tetragonal Al1 Ga2 N5 Sc2 (I-4m2)
functional: DFT-PBEsol
me*: 0.33 m_0

zinc-blende gallium(III) phosphide (F-43m), ε_biax = +2.4% in the (001) plane
functional: DFT-PBE
me*: 0.09 m_0
experiment: unstrained GaP (F-43m): electron mass = 0.35 m_e (298 K)

Ga1 In3 Se2 Te2, 2D slab, uniaxial strain of +2% in the sheet plane, transverse to the shortest primitive vector, no Poisson relaxation
functional: DFT-PBEsol
me*: 0.17 m_0

baddeleyite (zirconium oxide), [010]–[001] shear strain: +2.4%
functional: DFT-PBE
remark: doubtful: the differences between the cells may be largely numerical noise or rounding
me*: 1.69 m_0

rhombohedral Hf1 O6 Pb2 Zr1 (R3m), at 3 GPa
functional: RPBE
me*: 0.35 m_0

orthorhombic cadmium selenate (CdSeO4) (Cmcm)
functional: PBE+D3
me*: 0.35 m_0

double perovskite Ba2CaTeO6, at 6 GPa
functional: DFT-PBE
me*: 0.49 m_0

trigonal magnesium germanium nitride (MgGeN2) (P3m1)
functional: DFT (LDA)
me*: 0.15 m_0

ferroelectric sodium nitrite
functional: DFT-PBE
me*: 3.09 m_0

triclinic Cr1 F12 Sb2 (P-1)
functional: r2SCAN+rVV10
me*: 1.01 m_0

cubic ordered AlSb0.75P0.25 (P-43m), +2% [111] uniaxial strain
functional: GLLB-SC
remark: doubtful
me*: 0.30 m_0

monoclinic Al1 Cu2 In1 O4 (C2/m), +0.8% [010] uniaxial strain
functional: DFT (LDA)
me*: 0.53 m_0

monoclinic Ag1 Au1 Bi2 K4 (C2/m), ε_biax = +1% in the (100) plane
functional: PBE+D3(BJ)
me*: 0.25 m_0

Li2AgCl3 (Immm), +2.4% biaxial strain in the (100) plane
functional: DFT-PBE
me*: 0.44 m_0

RbBe2BO3F2 (R32), -2% uniaxial strain along [0001]
functional: DFT-PBEsol
me*: 0.54 m_0

tetragonal In1 N2 Y1 (P4/nmm)
functional: DFT-PBE
me*: 0.29 m_0

monoclinic ordered Ga0.5Al1.5O3 (Cm), +0.8% [001] uniaxial strain
functional: PW91
me*: 0.34 m_0

YSc2InN4 (I-4m2)
functional: DFT-PBEsol
me*: 0.27 m_0

monoclinic O8 Sc1 Ta2 Y1 (C2), [100]–[010] shear strain: +4.5%
functional: DFT (LDA)
me*: 1.49 m_0

monoclinic Mg1 O2 Sn1 (P21/m)
functional: PW91
me*: 0.65 m_0

AlB2N3 (R32), at 2 GPa
functional: r2SCAN+rVV10
me*: 0.62 m_0

TaNbO5 (P21/m), +2.25% shear strain between [010] and [100]
functional: DFT-PBE
me*: 0.65 m_0

tetragonal Ag2 Se4 Si1 Zn1 (I-4)
functional: DFT-PBEsol
me*: 0.08 m_0

orthorhombic Ba2 O9 Sr1 Ti3 (Amm2)
functional: mBJ
me*: 0.91 m_0